Calculated properties

scalar-relativistic PBE0 run on isolated neutral Mg–Br diatomic system, lowest electronic state found, head-on collision, by centre-of-mass energy (remark: not checked against measurements; the basis may hold a barely bound electron too tightly) finished: classical turning point at 300 eV = 0.697 Å
scalar-relativistic MP2 run on isolated neutral P–Tc diatomic system, lowest electronic state found, head-on collision, by centre-of-mass energy (remark: not checked against measurements) finished: classical turning point at 1 eV = 1.635 Å, classical turning point at 3 eV = 1.571 Å, classical turning point at 10 eV = 1.440 Å, classical turning point at 30 eV = 1.249 Å, classical turning point at 100 eV = 1.006 Å, classical turning point at 300 eV = 0.775 Å
scalar-relativistic CCSD(T) run on an isolated pair of neutral Ne and Xe atoms, lowest electronic state found, head-on collision, by centre-of-mass energy (remark: the same calculation in r2SCAN missed its lab check on noble gases' repulsion below 80 eV) finished: classical turning point at 1 eV = 2.357 Å, classical turning point at 3 eV = 2.037 Å, classical turning point at 10 eV = 1.655 Å, classical turning point at 30 eV = 1.298 Å, classical turning point at 100 eV = 0.991 Å, classical turning point at 300 eV = 0.754 Å
scalar-relativistic Hartree-Fock run on isolated neutral Be–Re diatomic system, lowest electronic state found, head-on collision, by centre-of-mass energy (remark: not checked against measurements) finished: classical turning point at 300 eV = 0.583 Å, classical turning point at 1000 eV = 0.3886 Å, classical turning point at 3000 eV = 0.2482 Å